## MgMo<sub>2</sub>O<sub>2</sub>(PO<sub>4</sub>)<sub>2</sub> [No. 2]
r2SCAN+U results
E_above_hull: 36 meV per atom
calculated density: 4.05 g/cm³

## La<sub>3</sub>In<sub>4</sub>Si [No. 140]
r2SCAN results
N_5d(E<sub>F</sub>) of La in states/(eV·La atom): 0.79
N_4f(E<sub>F</sub>) of La in states/(eV·La atom): 0.11
N_5s(E<sub>F</sub>) of In in states/(eV·In atom): 0.035
N_5p(E<sub>F</sub>) of In in states/(eV·In atom): 0.43
N_3p(E<sub>F</sub>) of Si in states/(eV·Si atom): 0.90

## Cu<sub>2</sub>NiF<sub>9</sub> [No. 5]
r2SCAN+U shifted to the HSE06 gap results
refractive index n (λ → ∞): 1.94
high-frequency dielectric constant ε<sub>∞</sub>: 3.78
real refractive index (589 nm): 2.10
optical birefringence (λ → ∞): 0.035
Δn(589 nm): 0.048
Abbe number (ν<sub>d</sub>): 7.3

## RhGe<sub>4</sub>P<sub>4</sub> [No. 1]
r2SCAN results
N_4d(E<sub>F</sub>) of Rh in states/(eV·Rh atom): 0.72
N_4s(E<sub>F</sub>) of Ge in states/(eV·Ge atom): 0.13
N_4p(E<sub>F</sub>) of Ge in states/(eV·Ge atom): 0.15
N_3p(E<sub>F</sub>) of P in states/(eV·P atom): 0.18

## Mn<sub>3</sub>In<sub>2</sub>I<sub>8</sub> [No. 12]
r2SCAN+U+rVV10 results
volume per atom: 38.0 Å³ per atom

## FeTiV<sub>4</sub>O<sub>12</sub> [No. 5]
r2SCAN+U results
G-modulus: 34.2 GPa
Young's modulus E: 84.7 GPa
Poisson's ratio: 0.24
calculated density: 3.38 g/cm³
bulk modulus of elasticity: 50.0 GPa
universal anisotropy index A^U: 0.97

## Sc<sub>3</sub>Rh<sub>2</sub>Cu [No. 123]
r2SCAN results
ω<sub>p</sub>: 4.93 eV
Fermi-surface rms average of v<sub>F</sub>: 5.73 ×10⁵ m/s
ρ<sub>0λ</sub> product: 12.2 ×10⁻¹⁶ Ω m²
minimum plasma frequency: 4.60 eV
maximum plasma frequency: 5.54 eV
figure of merit ρλ along the optimal transport axis: 10.4 ×10⁻¹⁶ Ω m²

## Na2TlPSe4 [P-421c, no. 114]
r2SCAN+rVV10 results
avg. Bader charge (Na): 0.86 e
avg. Bader charge (Tl): 0.53 e
avg. Bader charge (P): 0.53 e
avg. Bader charge (Se): -0.69 e

## Sr<sub>2</sub>Ag [No. 140]
r2SCAN results
bandwidth of hyperbolic dispersion: 0.00 eV
mean imaginary part of the interband dielectric function from 800 to 2500 nm: 30

## Cs<sub>2</sub>CuI<sub>2</sub>Cl<sub>4</sub> [No. 139]
r2SCAN+rVV10 results
effective DOS N<sub>v</sub> (T = 300 K): 1.7e+20 cm⁻³
spacing between the uppermost valence band and the next one of like spin: 0.25 eV
ΔE to VB top of opposite spin: 0.25 eV

## Y5As2O10Br [C2/m]
r2SCAN shifted to the HSE06 gap results
index of refraction for c-polarized light (589 nm): 2.02
refractive index n along [010] at λ = 589 nm: 2.08
refractive index n at 589 nm for polarisation normal to (100): 2.10

## Cs<sub>3</sub>LaU<sub>2</sub>O<sub>9</sub> [No. 164]
r2SCAN results
valence-band hole effective mass within the ab plane: 1.2 m_0
hole effective mass along [001]: 1.2 m_0